Calculated properties

r2SCAN gives Ta4CuGe in P4/mcc a Re ε_r at 633 nm wavelength of 7.5 and an imaginary permittivity ε″ at 633 nm of 24.
r2SCAN+rVV10 gives AuSnTe in P3m1 an E_f of -0.2 eV atom⁻¹.
r2SCAN gives SrPtPoO6 in P312 a distance to the convex hull of 0.0 meV per atom, a cohesive energy of 4.33 eV atom⁻¹, a theoretical density of 7.23 g/cm3 and a spin-orbit-corrected formation energy per atom of -1.300 eV atom⁻¹.
r2SCAN shifted to the HSE06 gap gives CaNpVO6 in C2/c a 589 nm refractive index for polarization 30° off the c-axis of 1.80, a refractive index n along [010] at λ = 589 nm of 2.00 and a real part of the refractive index at 589 nm with the electric field 38° off the a axis of 2.10.
r2SCAN+rVV10 predicts that C7H7MgNO6 in C2/c has an E_f of -0.8 eV atom⁻¹.
r2SCAN predicts that YZn4Ga2 in Cmmm has a stiffness coefficient c44 of 55.1 GPa, a stiffness coefficient c55 of 47.3 GPa and a stiffness coefficient c66 of 44.8 GPa.
r2SCAN predicts that natroxalate (Na2C2O4) has a bulk modulus B_0 of 43 GPa.
r2SCAN+rVV10 predicts that LiPb2InI6 in R3 has a mean Li Bader volume of 4.3 Å³, a mean Pb Bader volume of 27.1 Å³, a mean In Bader volume of 31.1 Å³ and a mean I Bader volume of 51.4 Å³.
r2SCAN predicts that Mg3In2Sn3 in C2 has an E_f of 0.0 eV atom⁻¹.
r2SCAN predicts that BaTaRuAs2 in I-4m2 (remark: metallic, and in good metals electrons carry most of the heat) has an electronic heat conductivity λ_e at 300 K by the Wiedemann–Franz–Lorenz law of 8.3 W m-1 K-1, a Pugh's ratio B/G of 3.44, a compressional wave velocity of 3.79 km/s, a S-wave velocity V_S of 1.73 km/s, an average speed of sound of 1.95 km/s, a Debye temperature θ_D of 206 K and a minimum lattice contribution to the thermal conductivity of 0.51 W m-1 K-1.
r2SCAN predicts that Zr3Ag4 in I4/mmm has a DOS(E_F) of 0.41 per eV per atom.
r2SCAN predicts that RhAu2In2Bi2 in C2/m has a Rh 4d PDOS at E_F (states/eV/Rh atom) of 0.51, an Au 5d PDOS at E_F (states/eV/Au atom) of 0.089, an In 5s PDOS at E_F (states/eV/In atom) of 0.11, an In 5p PDOS at E_F (states/eV/In atom) of 0.28, a Bi 6s PDOS at E_F (states/eV/Bi atom) of 0.045 and a Bi 6p PDOS at E_F (states/eV/Bi atom) of 0.42.
r2SCAN+U+rVV10 gives NiFe2Cl8 in C2/m an EFG tensor eigenvalue V_zz for Ni of 1.28 ×10²¹ V/m², a Ni quadrupolar asymmetry parameter η_Q of 0.15, a Ni quadrupolar coupling constant C_Q (absolute value) of 5.02 MHz, a frequency of the uppermost Ni NQR line of 2.52 MHz, an EFG tensor eigenvalue V_zz for Fe of -4.89 ×10²¹ V/m² and a Fe quadrupolar asymmetry parameter η_Q of 0.72.
r2SCAN gives Mg2CuGa3 in Pmm2 an EFG tensor eigenvalue V_zz for Cu of 3.62 ×10²¹ V/m², a Cu quadrupolar asymmetry parameter η_Q of 0.09, a Cu quadrupolar coupling constant C_Q (absolute value) of 19.3 MHz and a frequency of the uppermost Cu NQR line of 9.64 MHz.
r2SCAN predicts that CaLa2Sn5 in Cmcm has a La quadrupolar coupling constant C_Q (absolute value) of 10.6 MHz and a frequency of the uppermost La NQR line of 2.20 MHz.
r2SCAN+rVV10 predicts that Tl2HgGe2Cl6 in P-1 has a mean Tl Bader volume of 32.0 Å³, a mean Hg Bader volume of 33.9 Å³, a mean Ge Bader volume of 18.8 Å³ and a mean Cl Bader volume of 30.3 Å³.
r2SCAN predicts that SrAu4Ga2Sn in R-3m has a L* value of 89, an a* (CIELAB colour) of 2, a b* of -3 and a chroma (C*_ab) of 4.
r2SCAN predicts that LaCoSb in Cmcm has an electron occupation of the 5s subshell per antimony atom of 1.5, a centroid of the occupied Sb 5s PDOS (E_F = 0) of -9.83 eV, an electron occupation of the 5p subshell per antimony atom of 3.8 and a centroid of the occupied Sb 5p PDOS (E_F = 0) of -3.11 eV.
r2SCAN gives Ba5AgAu4 in P4/mmm a Re ε_r at 633 nm wavelength of -0.46 and an imaginary permittivity ε″ at 633 nm of 6.2.
r2SCAN gives YZrIn2 in P4/mmm a nearest-neighbour Zr–In distance of 3.14 angstrom and a NN Y–Y separation of 3.27 angstrom.
r2SCAN+rVV10 gives Rb2CaMgSb2 in P-4m2 a shear modulus μ of 12.1 GPa, a Young's modulus E of 30.9 GPa, a Poisson's ratio of 0.27, a theoretical density of 3.61 g/cm3, a bulk modulus B of 22.7 GPa and a universal anisotropy index A^U of 0.92.
r2SCAN predicts that Sc2RuAg2 in I4/mmm has a Ru quadrupolar coupling constant C_Q (absolute value) of 18.3 MHz, a frequency of the uppermost Ru NQR line of 5.49 MHz, an EFG tensor eigenvalue V_zz for Ag of -4.46 ×10²¹ V/m² and an Ag quadrupolar asymmetry parameter η_Q of 0.00.
r2SCAN gives Sc2PdGa in Pmma an electron occupation of the 4p subshell per gallium atom of 2.6 and a centroid of the occupied Ga 4p PDOS (E_F = 0) of -2.44 eV.
r2SCAN shifted to the HSE06 gap predicts that Li5TcO6 in C2/m has a static refractive index n(0) of 2.47, a high-frequency relative permittivity of 6.12, a 589 nm refractive index of 2.78, a birefringence Δn at long wavelengths of 0.076, a birefringence Δn at 589 nm of 0.126 and a photon energy hν at the 1 per micron onset of direct absorption of 2.79 eV.
r2SCAN predicts that α-Na2MgPb has a nearest-neighbour Mg–Pb distance of 2.94 angstrom and a nearest-neighbour Na–Pb distance of 3.35 angstrom.
r2SCAN+rVV10 predicts that CsNpTe2 in P63/mmc has an average Bader charge of Cs of 0.75 e, an average Bader charge of Np of 1.69 e and an average Bader charge of Te of -1.22 e.
r2SCAN gives Ni8AlAs2 in Immm a bare plasma frequency ω_pl of 3.45 eV, a root-mean-square Fermi velocity of 3.33 ×10⁵ m/s, an electrical resistivity times electron MFP of 14.8 ×10⁻¹⁶ Ω m², a lowest free-carrier plasma energy of 2.87 eV, a maximum plasma energy ħω_p of 4.09 eV and a product of bulk resistivity and mean free path (ρ_0λ) along the optimal axis of 10.8 ×10⁻¹⁶ Ω m².
r2SCAN predicts that K4TlPu3O12 in Fmmm has a net magnetization of 0.0 μB/atom.
r2SCAN+rVV10 gives Ba3V2Se3S4 in P63 a distance to the convex hull of 0.0 meV per atom, a cohesive energy of 4.84 eV atom⁻¹ and a theoretical density of 4.48 g/cm3.
r2SCAN gives Sc2TiZnO in P4/mmm an EFG tensor eigenvalue V_zz for Sc of 1.63 ×10²¹ V/m², a Sc quadrupolar asymmetry parameter η_Q of 0.83, a Sc quadrupolar coupling constant C_Q (absolute value) of 8.67 MHz, a frequency of the uppermost Sc NQR line of 1.72 MHz, an EFG tensor eigenvalue V_zz for Ti of -3.91 ×10²¹ V/m² and a Ti quadrupolar asymmetry parameter η_Q of 0.00.
r2SCAN predicts that CaAgZn2Al2 in P-3m1 has an EFG tensor eigenvalue V_zz for Zn of 2.59 ×10²¹ V/m², a Zn quadrupolar asymmetry parameter η_Q of 0.00, a Zn quadrupolar coupling constant C_Q (absolute value) of 7.63 MHz, a frequency of the uppermost Zn NQR line of 2.29 MHz, an EFG tensor eigenvalue V_zz for Al of 1.28 ×10²¹ V/m² and an Al quadrupolar asymmetry parameter η_Q of 0.00.
r2SCAN predicts that Ni2PdSe2 in I4/mmm has a net magnetization of 0.0 μB/atom.